First-principles data

## VNi$_3$ intermetallic (space group Pmmn), (100) facet, 6.1 Å film
LDA results
calculated VBM–CBM gap: 0.00 eV

## MgCdSSe (space group Pm), (010) facet, 6.2 Å film
r²SCAN results
calculated VBM–CBM gap: 2.69 eV

## FeSi (iron monosilicide), slab model of the (110) surface, about 14 Å thick, with Ru for the outermost Fe
r²SCAN results
calculated VBM–CBM gap: 0.00 eV

## K$_3$H$_2$F (space group Immm)
DSH results
calculated VBM–CBM gap: 7.15 eV

## YAgTeSe (space group P2/m)
r²SCAN results
calculated VBM–CBM gap: 0.88 eV

## InGa$_3$N$_2$As$_2$ (space group R3m), (11$\bar{2}$0) facet, 9.1 Å film
HSE results
calculated VBM–CBM gap: 0.50 eV

## SnBiSe (tin bismuth selenide) (space group P3m1), 2D slab, 1 layer
mTASK results
calculated VBM–CBM gap: 0.19 eV

## Fe$_{10}$CoNi intermetallic (space group P$\bar{1}$)
GGA-PBEsol results
remark: doubtful: it relaxed to a cell whose proportions differ from the given one's by over 8%
calculated VBM–CBM gap: 0.00 eV